Computed values

zincblende zinc sulfide (space group F-43m), point defect Si(S) by r2SCAN with HSE06 band edges (remark: a further charge may be stable) -> highest stable charge 4 e, lowest stable charge -2 e